formula & symmetry & case & functional & remark & result \\
\hline
tetragonal Y2Sc5GaN8 & P4/mmm & (001) biaxial strain, ε_∥ = +2%, ε_⊥ = 0 & SevenNet-l3i5 (machine-learned potential) & - & strain energy per atom 12.06 meV atom⁻¹; mean in-plane stress σ_∥ (positive = tensile) 7.426 GPa \\
spinel CdCr2Se4 & Fd-3m & +2% uniaxial strain along [111], other dimensions held & CHGNet 0.3.0 (machine-learned potential) & - & strain energy per atom 2.339 meV atom⁻¹; uniaxial stress (+ tensile, − compressive) 1.594 GPa \\
tetragonal IrO2 & P42/mnm & uniaxial strain ε = -4.5% along [001] & PET-OMat-S (machine-learned potential) & - & strain energy per atom 29.04 meV atom⁻¹; uniaxial stress (+ tensile, − compressive) -18.66 GPa \\
tetragonal Ge3Si & P-4m2 & (100) biaxial strain, ε = -2% & Tersoff (force field) & - & strain energy per atom 10.54 meV atom⁻¹; mean in-plane stress σ_∥ (positive = tensile) -3.968 GPa \\
tetragonal CrFePd6 & I4mm & +1.5% [110] uniaxial strain, lateral dimensions fixed & SevenNet-0 (machine-learned potential) & - & strain energy per atom 2.525 meV atom⁻¹; uniaxial stress (+ tensile, − compressive) 3.530 GPa \\
orthorhombic Ag5Cl3I2 & Immm & (001) biaxial strain, ε = +2% & PET-OMat-S (machine-learned potential) & - & strain energy per atom 2.356 meV atom⁻¹; mean in-plane stress σ_∥ (positive = tensile) 0.778 GPa \\
orthorhombic TiSi & Cmmm & (100) biaxial strain, ε = -2.4% & GGA-PBE & doubtful & strain energy per atom 9.865 meV atom⁻¹ \\
Sr3ZrTi2O9 & P-3m1 & +0.75% biaxial strain in the (11-20) plane & PET-OMAD-S (machine-learned potential) & - & strain energy per atom 1.383 meV atom⁻¹; mean in-plane stress σ_∥ (positive = tensile) 2.334 GPa \\